1. Hf2Ga2Al (Fdd2), (100) surface, 7.0 Å film: DFT (PBEsol) work function 4.1 eV